Simulation summary

With GGA-PBEsol, we obtain for Tl2PdHgI6 (C2/m) an electron band mass of 1.03 m_0. Calculations on AuAlTe2 (I-42d) with MS1 yield a heat of formation of -0.4 eV per atom. With GGA-PBEsol, we obtain for Au3ZnGa2 (#123) a frequency of the lowest Γ-point optical mode (negative values denote imaginary frequencies) of 25.84 1/cm. Calculations on LaLu5WO12 (P1) with TASK yield a calculated direct gap Eg,dir of 3.665 eV. With HSE, we obtain for zinc blende MgSe (+2.25% biaxial strain in (111), no Poisson relaxation) a calculated band-gap energy of 3.3 eV. When unstrained MgSe (zinc blende, F-43m) is measured, the band gap is 4.05 eV (300 K). Calculations on ZnSiO3 (#38) with rigid-ion Morse (force field) (remark: without LO-TO splitting) yield an ω_max(Γ) of 961 1/cm. With PET-OMAD-S (machine-learned potential), we obtain for Ga2SbBi (#115) a volume per atom of 30 Å3/atom. With HSE, we obtain for GaAl3P3As (Amm2) a calculated direct gap Eg,dir of 2.047 eV. With GGA-PBEsol, we obtain for PtAuIn2 (#164) an elastic stiffness c13 of 76.72 GPa, an elastic stiffness c33 of 249.8 GPa, an elastic stiffness c44 of 39.22 GPa, an orientationally averaged unscreened plasma frequency of 7.302 eV, a Drude plasma frequency for light polarized in the basal plane of 8.065 eV and a c-axis Drude plasma frequency of 5.465 eV. Calculations on IrCoZnGa (F-43m) with PBEsol+DMFT yield a max. long-lived d moment (PM state) of 0.247 μ_B, a maximum instantaneous local moment of a d shell of 1.402 μ_B and a quasiparticle mass renormalization of 1.441. Calculations on Ni5SbTe2 (I4/mmm) (at 4 GPa) with r2SCAN+rVV10 yield a volumetric strain of -6.096 %. With HSE, we obtain for Ga2B6N5P3 (#156) (lattice fixed to that of Al2B6N5P3) a calculated band-gap energy of 1.1 eV. Calculations on Cd2Ge2AsP3 (#5) (ε_[100] = +2%, uniaxial) with HSE yield a largest As–ligand distance in the first coordination shell of 2.647 Å and an average strain perpendicular to the loading direction of -0.575 %. Calculations on YScP (#139) with MACE-MPA-0 (machine-learned potential) yield a volume per atom of 21 Å3/atom. With HSE, we obtain for BaSr2Cd (#139) a frequency of the lowest Γ-point optical mode (negative values denote imaginary frequencies) of 40.89 1/cm. Calculations on Mg2Cd2ZnSe5 (#44) with HSE yield an electron band mass of 0.16 m_0. With r²SCAN, we obtain for TiTaW2Mo4 (#166) a phonon-limited basal-plane resistivity at room temperature of 5.583 uOhm cm, an e-ph resistivity at room temperature (I ∥ c) of 5.379 uOhm cm, an electron-phonon coupling constant λ of 0.250 and an electron mean free path at room temperature of 15.23 nm. With GGA-PBEsol, we obtain for ScCuZn2 (#225) a heat of formation of -0.3 eV per atom. Calculations on TiGaB (#187) ((0001) plane strained biaxially by -0.5%) with MACE-MPA-0 (machine-learned potential) (remark: without LO-TO splitting) yield an ω_max(Γ) of 645 1/cm. With M06-SX, we obtain for RbP3 (#140) a calculated direct gap Eg,dir of 2.095 eV. With PET-MAD-S 1.6 (machine-learned potential), we obtain for Ta3WN4 (#187) an elastic stiffness c44 of 168.6 GPa, a Hill-averaged Poisson ratio of 0.224, a polycrystalline longitudinal elastic wave velocity vl of 5.845 km s⁻¹, a vt (polycrystal) of 3.487 km s⁻¹ and a ΘD (elastic) of 523.3 K. Calculations on La2NiZn (#38) with HSE (remark: without LO-TO splitting) yield an ω_max(Γ) of 180 1/cm. With HSE12s, we obtain for Al5N4As (I-4m2) a calculated band-gap energy of 0.0 eV. With vdW-DF2, we obtain for IrAlF6 (#148) an electron band mass of 4.12 m_0.